Calculated properties

## As$_{3}$Ga$_{4}$P (Pmm2, #25)
DFT-r2SCAN results
ρ$_{calc}$: 5.026 g/cm³
nearest-neighbor distance averaged over all atoms: 2.409 Å
a: 3.966 Å
b: 7.937 Å
c-axis lattice parameter: 5.612 Å
avg. NN distance at the Ga site (4 neighbors): 2.430 Å

## hcp palladium
DFT-PBEsol results
remark: without LO-TO splitting
highest-frequency Γ mode without LO–TO splitting: 226 1/cm

## Cu$_{5}$PtSn$_{6}$ (C2/m, #12), +1% (001) biaxial strain
DFT-PBEsol results
density of states within about 0.4 eV of the Fermi energy: 0.340 states/eV per atom
E$_{strained}$ − E$_{unstrained}$: 1.534 meV atom⁻¹
mean in-plane normal stress in the tension-positive convention: 1.468 GPa

## orthorhombic CrAlO<sub>2</sub>Cl<sub>2</sub> (Pmm2, No. 25), under uniaxial strain of +3% in the [010] direction
DFT-HSE06 results
calculated E$_{gap}$: 3.71 eV

## Mn$_{10}$O$_{17}$Sr$_{3}$ (R$\bar{3}$m, #166)
PBE+U results
largest local magnetic moment (spin contribution): 4.480 μB

## Ge$_{2}$NiPd$_{3}$Si$_{2}$ (Pm, #6)
MACE-MPA-0 (machine-learned potential) results
remark: without LO-TO splitting
highest-frequency Γ mode without LO–TO splitting: 338 1/cm

## Ge$_{5}$N$_{8}$Sn (Pm, #6)
DFT-PBE results
formation energy: 0.05 eV per atom

## TiAs (titanium arsenide) (Fm$\bar{3}$m, #225), -1.5% (001) biaxial strain
WC results
mean atomic volume: 16.4 A^3/atom

## C15 ZrFe2 (Fd-3m)
DFT-PBEsol results
ρ$_{calc}$: 8.088 g/cm³
nearest-neighbor distance averaged over all atoms: 2.592 Å
a: 6.933 Å
avg. NN distance at the Fe site (6 neighbors): 2.451 Å
measured: density = 7.69 g/cm³, a = 7.074 Å (C15 Laves, polycrystal, X-ray diffraction)

## Cr$_{2}$SSe (P4mm, #99), lattice fixed to that of Fe$_{2}$SSe
rev-vdW-DF2 results
remark: doubtful
magnetic moment per atom: 0.22 Bohr magnetons per atom

## 2H-aluminum nitride
DFT-r2SCAN results
ρ$_{calc}$: 3.271 g/cm³
nearest-neighbor distance averaged over all atoms: 1.888 Å
a: 3.107 Å
c-axis lattice parameter: 4.978 Å
avg. NN distance at the Al site (4 neighbors): 1.891 Å
measured: density = 3.25 g/cm³ (ceramic), a = 3.112 Å (wurtzite, 300 K)

## S$_{3}$Se$_{2}$Zn$_{5}$ (R3m, #160)
optB88-vdW results
mean atomic volume: 21.3 A^3/atom

## AsGaSn$_{2}$Y$_{2}$ (Amm2, #38), -2.4% [100] uniaxial strain
MACE-MPA-0 (machine-learned potential) results
E$_{strained}$ − E$_{unstrained}$: 3.737 meV atom⁻¹
longitudinal stress in uniaxial tension (+) or compression (−): -2.134 GPa

## C$_{4}$CaZr (P$\bar{1}$, #2)
DFT-PBEsol results
density of states within about 0.4 eV of the Fermi energy: 0.229 states/eV per atom

## A15 AuTa$_{3}$
EAM (force field) results
remark: without LO-TO splitting
highest-frequency Γ mode without LO–TO splitting: 196 1/cm

## NiPt (P-3m1)
EAM (force field) results
mean atomic volume: 12.9 A^3/atom